## indium disilicate (#14)
HSE06+BSE results
589 nm refractive index with excitonic contributions included: 1.906

## NaPbSeCl (#160)
PET-OMat-S (machine-learned potential) results
stiffness matrix element C44: 13.90 GPa
Hill-averaged Poisson ratio: 0.257
longitudinal acoustic velocity (polycrystalline average): 2.950 km/s
aggregate shear-wave velocity VS: 1.687 km/s
θD^el: 182.9 K